r2SCAN+rVV10 gives a single Al adatom on Ru(0001) a shortest interatomic distance to Ru at the equilibrium adsorption site (lowest in energy) of 2.46 angstrom, a height above the topmost atom of the clean surface at the most stable adsorption site of 1.83 angstrom, an atoms-in-molecules (AIM) charge at the lowest-energy site of 1.17 e, an abs(ms) of the adatom from Hirshfeld partitioning, lowest-energy adsorption site of 0.00 μB and an energy of the hcp hollow relative to the fcc hollow of -0.137 eV.